{"formula": "interstitial C at the (10 -9 -1 7)/(5 -11 6 7) asymmetric grain boundary (22°) of hcp Ru", "case": "101 sites prescreened with a machine-learned potential, this one at rank 2 from the most stable, 0.84 solute atoms per square nanometre", "xc": "RPBE", "remark": "not checked against measurements; the solute changed the boundary's structure; includes a gain of the host's own", "segregation energy E_seg, referenced to the lowest-energy site in bulk Ru (negative means segregation is favorable) [eV]": -1.59}